Computed values

La2Zn2In [P4/mbm], (100) surface, 7.2 Å film by DFT (r2SCAN) -> mean distance to the closest neighbouring atom 2.844 angstrom, vertical distance between the film's topmost and bottommost nuclei 5.891 angstrom, minimum distance between any two atoms 2.548 angstrom
Sr8BiSb5 [I-4, tetragonal], neutral oxygen interstitial (O_i), 28-atom host supercell by HSE12s -> DOS within ~0.4 eV of E_F 0.491 states/eV per atom
niobium (Nb) [Fd-3m, cubic], (111) surface, 11.0 Å thick film by WC (remark: doubtful: it includes the strain energy of another functional's geometry) -> surface energy per unit area 2.6 J/m²; vs expt.: Nb (Im-3m): mean surface energy = 2.1 J/m² (high temperature, near melting point)
(001)-oriented Pd8AuZn2 surface [C2/m, monoclinic], 11.8 Å thick film by DFT (r2SCAN) -> DOS within ~0.2 eV of E_F 0.794 states/eV per atom
(11-20)-oriented CsKZn2As2 surface [P-3m1, trigonal], 6.3 Å thick film by hybrid DFT (HSE06) -> calculated band gap 1.5 eV
(100)-oriented Hf3NiGe2 surface [Pnma, orthorhombic], 15.9 Å thick film by vdW-DF3-opt2 -> DOS within ~0.2 eV of E_F 0.655 states/eV per atom
(100)-oriented high-pressure uranium trioxide surface, 13.0 Å thick film by DFT (PBEsol) -> surface energy per unit area 0.7 J/m²
ZrCrAlC [P-6m2] by DFT (r2SCAN) -> DOS within ~0.2 eV of E_F 0.368 states/eV per atom, spin polarization near E_F 4.06 %, maximum site-projected spin moment 2.109 μB
Sr2CaPt7Si2 [C2/m, monoclinic], neutral platinum vacancy defect (Vac_Pt) (site 2 of 3), supercell size: 36 atoms, reference: pure elements by hybrid DFT (HSE06) (remark: doubtful: it includes the strain energy of another functional's geometry) -> formation energy E_f 2.4 eV
Sr4SbTe3 [Pm-3m], Pb substituting for Sb, 1 in 4 by DFT (r2SCAN) -> lattice parameter a 6.724 angstrom, average distance from the dopant site to its 6 nearest neighbors 3.537 angstrom, relative change in volume per atom 0.530 %
Cu3Au-type MnNi3 by r2SCAN+rVV10 -> DOS within ~0.4 eV of E_F 0.670 states/eV per atom, spin polarization near E_F -21.46 %, maximum site-projected spin moment 3.593 μB; vs expt.: ordered moment = 3.2 μB (for Mn, ordered alloy)
HfRhPtIn, film with its surfaces parallel to the (100) planes, approx. thickness 8 Å, Ga instead of the outermost In by hybrid DFT (HSE06) -> calculated band gap 0.0 eV
ScNbRuRh [F-43m, cubic], neutral ruthenium vacancy defect (Vac_Ru), supercell size: 32 atoms, reference: pure elements by DFT (PBEsol) -> formation energy E_f 1.6 eV
Au2Bi3 [P63/mmc], (0001) surface, 6.7 Å film by r2SCAN+SOC (remark: doubtful) -> DOS within ~0.2 eV of E_F 0.544 states/eV per atom
vanadium dioxide(R), hydrogen substituting for oxygen (H_O), on 1 of 16 sublattice sites by DFT (LDA) -> DOS within ~0.4 eV of E_F 0.555 states/eV per atom, spin polarization near E_F 59.34 %, net spin magnetization integrated over the cell 8.863 μB, maximum site-projected spin moment 1.204 μB
WMo2VSe8 [P3m1] by r2SCAN+rVV10 -> DOS within ~0.4 eV of E_F 0.114 states/eV per atom, spin polarization near E_F -21.70 %, maximum site-projected spin moment 1.085 μB